Calculated properties

Ga2MgCa [#225]
functional: r2SCAN
calculated band gap: 0.00 eV